[r2SCAN+rVV10] α-Al2O3(0001) (hydroxylated, bridging OH: 15.3 nm⁻²), band of the O-H stretch of OH bonded to two Al (one mode per cell) at the reacting site after the step O-SiMe3* + TiCl4 → O-TiCl3* + SiMe3Cl (earlier: SiMe3(NMe2) binds at O-H and loses NMe2 as HNMe2), 1.4 nm² surface cell (remark: such values missed their lab check in r2SCAN+rVV10; the product may have lower forms): ω_harm = 3837 1/cm, anharmonic frequency (Morse estimate) = 3650 1/cm, harmonic frequency with H replaced by D = 2794 1/cm
[r2SCAN+rVV10] InMe3 adsorbed on fluorinated rutile GeO2(110), with 5.6 terminal F and 5.6 bridging F per nm², 0.93 intact molecules per nm² (remark: partly dissociated, with a bond stretched by over 18%; the gap nearly closes, so it's sensitive to the cell and method; at best metastable, as a reacted form is lower in r2SCAN+rVV10): net Bader charge of the adsorbate = 0.91 e, vacuum energy level shift on adsorption = -2.63 eV, absolute value of the Hirshfeld magnetic moment on the adsorbate = 0.98 μB
[r²SCAN] added chlorine atom in amorphous TiSi, in one cell, at the highest saddle of the easiest endless path, with nearby atoms Ti 2.27, Ti 2.32, Ti 2.34, Ti 2.51, Si 2.60 Å away, without zero-point energy (remark: not checked against measurements; a site's energy may be too low, if the glass itself settled; a most stable site has a host atom moved to another place, and a lower one may have been missed; for H in metallic glasses such barriers are mostly above the measured ones; a learned potential made the glass): activation energy for diffusion = 2.94 eV
[r²SCAN] wurtzite InN, vanadium atom occupying an In lattice site, charge state +2: minimum principal value of the onsite force-constant tensor Φii of the vanadium atom = 28.8 eV/Å², intermediate principal on-site spring constant k_mid of vanadium = 29.3 eV/Å², maximum principal value of the onsite force-constant tensor Φii of the vanadium atom = 29.3 eV/Å²
[optB88-vdW on rev-vdW-DF2 geometries] bare (111)-oriented platinum surface, ordered monolayer of the phosphonic acid C10H6F17O3P (R-PO(OH)2 → RPO3H* + ½ H2, R = 1H,1H,2H,2H-perfluorodecyl), 2.5 molecules/nm², 1 per cell (remark: not checked against measurements; noisy by about 0.05 eV): WF of the uncoated surface = 5.99 eV
[RPBE//r2SCAN+rVV10] α-cristobalite SiO2(101) at a single-silanol coverage of 4.9 groups/nm², etch step (*O)3SiF + HF(g) → (*O)2SiF2 + *OH (HF breaking the Si-O back bond; biaxially strained by -2%), cell area 1.57 nm² (remark: r2SCAN+rVV10 missed its lab check on barriers; a lower path may exist): activation energy from the adsorbed state = 1.72 eV, saddle-point energy relative to the separated-reactant asymptote = 1.35 eV, activation energy of the reverse reaction = 0.80 eV
[BEEF-vdW on rescaled rev-vdW-DF2 geometries] subsurface interstitial H in the ferromagnetic Ni(111) slab, H coverage 14.7 atoms/nm² (7 per cell), most weakly bound atom at its most stable subsurface site within 2.15 Å of the surface, the rest staying adsorbed (remark: the same calculation in rev-vdW-DF2 missed its lab check on pure metals): energy relative to the H adatom = 0.49 eV
[GGA-PBEsol] Ge(100)-(2×1) surface made up of H–Ge–Ge–SH dimers with all SH groups on one side of the row, band of the S-H stretch of weakly hydrogen-bonded SH bonded to Ge (one mode per cell) at the reacting site before the step S-H* + SiMe3(NMe2) → S-SiMe3* + HNMe2, 1.3 nm² surface cell: ⟨d⟩ of the stretching bonds = 1.367 Å
[HISS] interstitial H near the interface of HfO2/SiO2 on Si(001), 0.5 Å into the amorphous SiO2 from interface 4, the lower (001) face of Si against SiO2, bonded to 1 O at charge +1, bonded to 1 Si at charge -1 (remark: one site in one model; its depth differs with its charge; the same calculation in HSE06 missed its lab check): Fermi energy relative to the Si VBM at which charge states +1 and -1 are equally stable = 0.68 eV
[HSE] polar orthorhombic ZrO2, B atom occupying a Zr lattice site (remark: a further charge may be stable; not checked against measurements): highest stable charge state = 2 e
[HISS] oxygen vacancy with incorporated fluorine near the interface between amorphous Al2O3 and the amorphous SiO2 beneath it, 0.5 Å into the a-Al2O3 from interface 2 (remark: one site in one model; a metastable level in HSE06; the same calculation in HSE06 missed its lab check): (+1/0) charge transition level above the a-Al2O3 VBM = 6.10 eV, (0/-1) charge transition level above the a-Al2O3 VBM = 4.73 eV
[r²SCAN] Ti_Co at the Si-terminated CoSi2(111)/N-terminated WC-type TaN(0001) coincidence interface, Co-site substitutional solute 0.3 Å off the interface plane, 1 solute per 0.86 nm², 7:12 surface-cell ratio, 10.9° in-plane rotation, TaN under -2.2% and -2.2% strain (remark: not checked against measurements; an idealized interface, with no sites tried inside the TaN; a lower structure may exist; the clean interface may be only metastable; the solute relaxes over 1 Å off that site): segregation energy from its most stable form, off the lattice sites beside an empty Co site, in bulk CoSi2 (negative if bound) = -2.65 eV
[HSE] Si2N2O in Cmc21, Cr on Si's site, charge -1, spin 3/2, about C1 symmetry, nucleus: Si with 1 O at 1.63 Å and 3 N at 1.67 to 1.74 Å, 3.06 Å from the atom with the most spin (remark: the isotropic part lacks core polarization): ²⁹Si isotropic hyperfine coupling constant = -7.50 MHz, anisotropic ²⁹Si hyperfine constant b (A∥ = a + 2b) = -0.79 MHz
[harmonic transition-state theory on rev-vdW-DF2] the reaction chd* → cyclo[CH2CHCHCHCHCH]* + H* on Mo(110) precovered with 1.7 C6H6 per nm², 1.75 nm² cell, chd: 1,3-cyclohexadiene (remark: this method missed its lab check on clean surfaces' barriers; may be too fast, as any rise to the separated fragments isn't counted): base-10 logarithm of the forward reaction rate constant in s⁻¹ at 200 °C = 11.3, base-10 logarithm of the forward reaction rate constant in s⁻¹ at 300 °C = 11.6, base-10 logarithm of the forward reaction rate constant in s⁻¹ at 400 °C = 11.9
[RPBE//rev-vdW-DF2] CH3CH2NCH2* on Al-terminated Ni2Al3(10-11) (remark: the same calculation in rev-vdW-DF2 missed its lab check): E_ads (negative if bound) = -1.70 eV, ΔE_form with CH4, NH3 and H2 gases as the energy reference = 2.33 eV
[DD-PBE0 on HSE06 geometries] wurtzite GaN in #186, F atom occupying a N lattice site adjacent to a Fe atom occupying a Ga lattice site, Q = +2, S = 5/2, point group ~Cs: combined contribution of all fluorine atoms to the net spin magnetisation = 0.07 electrons, combined contribution of all iron atoms to the net spin magnetisation = 4.07 electrons, combined contribution of all gallium atoms to the net spin magnetisation = 0.11 electrons, combined contribution of all nitrogen atoms to the net spin magnetisation = 0.75 electrons